1. p-OSG (SiCOH) with 2 CH3 per 3 Si (cell composition Si27C18O45H54), reaction Si-CH3 + HF → Si-F + CH4 of one molecule with one Si-CH3 bond, at one 1.84 Å bond picked for a low transition state, with the attacked Si bonded to O at 1.62, O at 1.62, O at 1.63 and C at 1.84 Å, and the leaving C to H at 1.09, H at 1.10, H at 1.10 and Si at 1.84 Å at angles of 110°, 111° and 111° to the bond: transition-state theory on r²SCAN+rVV10 (remark: not checked against measurements; the glass is a bond-switching model; no tunnelling or back reaction) log10 of the prefactor in s⁻¹ (including the zero-point term, 900 °C) 12.6
2. non-crystalline SiCN hydrogenated to 39 at.% H (cell formula Si36N22C28H54), reaction Si-C + H2O → Si-OH + H-C of one molecule with one Si-C bond, at one 1.9 Å bond picked as typical, with the attacked Si bonded to 1 N and 3 C, and the leaving C to 1 H and 3 Si at angles of 104°, 110° and 121° to the bond: transition-state theory on r²SCAN+rVV10 (remark: not checked against measurements; the glass is a bond-switching model; no tunnelling or back reaction) log10 of the prefactor in s⁻¹ (including the zero-point term, 900 °C) 12.9